Computed values

Compound, Space group, System, Theory, Remark, Result
RuSbP, Pmn21, -, DFT (LDA), doubtful: the gap is so narrow that the bands may be crossed or inverted, theoretical bandgap energy 0.1 eV
orthorhombic B3 N2 P1, C222, "neutral P vacancy, 72-atom cell", hybrid DFT (HSE06), -, average outward displacement of the defect's nearest neighbors -0.126 angstrom; maximum host-atom displacement 0.182 angstrom
monoclinic Cs₂Tl₃Cl₅ (cesium thallium chloride), C2/m, -, hybrid DFT (HSE06), -, theoretical bandgap energy 4.0 eV
Mg1 Mo1 O6 Te1, -, "vanadium substituting for Mo in a sheet, 1 in 4", hybrid DFT (HSE06), doubtful, ionization energy 8.2 eV
orthorhombic intermetallic Y₂ScAu, Imm2, -, hybrid DFT (HSE06), -, density of states within about 0.2 eV of the Fermi energy 0.649 states/eV per atom; average band velocity magnitude at EF 3.932 10⁵ m/s
Pb3CdSeTe3, Amm2, -, PET-OMat-S (machine-learned potential), -, lowest zone-center optical phonon frequency (negative if imaginary) 25.59 cm⁻¹
La2Zn3Al6, P-62m, "(10-10) surface, 20.1 Å film", DFT (r2SCAN), -, density of states within about 0.2 eV of the Fermi energy 0.417 states/eV per atom
C11b Ti₂Pd, -, -, mBEEF, -, density of states within about 0.2 eV of the Fermi energy 0.590 states/eV per atom; average band velocity magnitude at EF 4.512 10⁵ m/s
rhombohedral intermetallic Sc₄Pd₂CuIn(101̄0) surface, R3̄m, 6.8 Å film, hybrid DFT (HSE06), -, theoretical bandgap energy 0.0 eV
tetragonal intermetallic Nb₅W₂(1 0 0) surface, I4/mmm, 4.8 Å film, PET-OMat-S (machine-learned potential), -, surface energy σ 2.6 J/m²
hexagonal CaCu₂Si (calcium copper silicide), P6₃/mmc, -, hybrid DFT (HSE06), doubtful: it includes the strain energy of another functional's geometry, ΔEf -0.3 eV per atom
Ta4W3, Cm, "(010) surface, 8.0 Å film", HSEsol, -, WF 4.0 eV
PtTa2S6, C2/m, -, rev-vdW-DF2, -, density of states within about 0.2 eV of the Fermi energy 0.137 states/eV per atom
orthorhombic Au6 Ca3 Ge4 Si2, Fmm2, -, DFT (r2SCAN), doubtful: it includes the strain energy of another functional's geometry, "E_mix (ref. CaAu₂Ge₂ and CaAu₂Si₂, both I4/mmm) -2.234 meV atom⁻¹"
monoclinic Cu2 Ga2 S2 Se3 Zn1, Cm, -, MACE-MPA-0 (machine-learned potential), -, ΔEf -0.6 eV per atom
orthorhombic NbNiGe (niobium nickel germanide), Pnma, -, DFT (LDA), doubtful: it includes the strain energy of another functional's geometry, ΔEf -0.6 eV per atom
TiS2I2, C2/m, "neutral Ti-on-I antisite, 30-atom cell", rVV10, -, total magnetic moment per cell 5 μ_B; highest spin moment of any atom 1.071 μ_B
LaPtGe3, I4mm, -, SevenNet-l3i5 (machine-learned potential), -, elastic modulus C44 15.86 GPa; polycrystalline Poisson's ratio ν (Hill average) 0.406; polycrystalline P-wave velocity 3.683 km/s; polycrystalline shear wave velocity 1.464 km/s; elastic-constant Debye temperature TD 179.8 K
Cd4HgSe5, R3m, "(11-20) surface, 8.6 Å film", MGGAC, -, "theoretical direct gap Eg,dir 2.055 eV"
TiMo2Si2Ge4, C2, -, DFT (r2SCAN), -, crystal density 7.378 g/cm^3; average nearest-neighbor distance ⟨dNN⟩ 2.587 angstrom; cell length a 4.816 angstrom; lattice parameter b 8.294 angstrom; c lattice constant 6.609 angstrom; β (conventional cell) 90.03 degrees
rhombohedral C2 Ge1 Si7, R3m, -, DFT (r2SCAN), -, cell length a 3.573 angstrom; c lattice constant 44.48 angstrom
orthorhombic intermetallic TiCoAl₄, Amm2, "neutral Ti vacancy, 36-atom cell, from the pure elements", r²SCAN+rVV10, -, formation enthalpy 1.7 eV
orthorhombic Cl1 O2 Sb1 Sr1, Cmcm, "neutral Sb vacancy, 30-atom cell", DFT (PBEsol), -, theoretical widest band gap in the vicinity of the Fermi level 2.650 eV; theoretical E_gap (HOMO-LUMO) 0.000 eV
rhombohedral Ba₃MgLa₃Se₈ (barium magnesium lanthanum selenide), R3̄m, -, hybrid DFT (HSE06), -, density of states within about 0.4 eV of the Fermi energy 0.225 states/eV per atom